HSE06-D3(BJ)//r2SCAN+rVV10 gives the etch step (*O)3SiF + HF(g) → (*O)2SiF2 + *OH (HF breaking the Si-O back bond; once the site has reacted with 1 HF) on bare α-quartz SiO2(0001), closed by siloxane bridges (1.44 nm² cell) (remark: not checked against measurements) a pre-reaction adsorption energy (negative = favorable) of -0.28 eV, an energy of the product state with respect to the non-interacting reactants of 0.27 eV and a product energy relative to the separated reactants at the best site found of -0.30 eV.